First-principles data

[RPBE] Ni substituting for Sc at the Σ5 (210)[001] symmetric tilt grain boundary in L12 Al3Sc, 0.89 solute atoms per nm² (remark: not checked against measurements): segregation energy from the same sort of site in bulk Al3Sc (negative if bound) (most stable site) = -1.01 eV